Calculated properties

Formula; Space group; Functional; Remark; Energy of mixing from NaI and LiI in the Fm-3m structure [meV/atom]
ordered Na0.75Li0.25I; Pm-3m; SevenNet-0 (machine-learned potential); doubtful: the cell and its end members may not have kept one structure; 14.72